- anatase cell of 16 TiO₂ units with dysprosium replacing 1 of the titanium atoms and 1 H in the interstices, lowest-energy configuration found, zero stress, space group Pm, axes of the ideal anatase cell with a ≤ b: r²SCAN+rVV10 (remark: this method missed its lab check; functionals disagree on whether it's polar) soft-mode frequency along a 246 cm-1, soft-mode frequency along b 251 cm-1, soft-mode frequency along c 280 cm-1, soft-mode share of the ionic permittivity along a 0.52, soft-mode share of the ionic permittivity along b 0.33, soft-mode share of the ionic permittivity along c 0.15
- anatase TiO2 with 1 Gd for Ti and 1 F for O in 16 formula units, lowest arrangement found, stress-free, space group Pm, the ideal anatase cell's axes a ≤ b: PBEsol (remark: the same calculation in r2SCAN+rVV10 missed its lab check; functionals give different space groups; the cell is polar, so this may be a frozen ferroelectric's response) soft-mode frequency along a 239 cm-1, soft-mode frequency along b 230 cm-1, soft-mode frequency along c 269 cm-1, soft-mode share of the ionic permittivity along a 0.54, soft-mode share of the ionic permittivity along b 0.35, soft-mode share of the ionic permittivity along c 0.11